| Formula | Theory | Remark | Closest Rh separation at the diffusion saddle point (lowest-barrier hop) [Å] | zTS − z_top(clean) for the lowest-barrier hop [Å] | QTAIM (Bader) charge at the saddle point of the lowest-barrier hop [e] | Size of the adatom's Hirshfeld spin moment at the activated state of the easiest hop [Bohr magnetons] |
|---|---|---|---|---|---|---|
| H monomer on Rh(100) | r²SCAN+rVV10 | the program warned about an electronic state | 1.84 | 0.77 | -0.17 | 0.00 |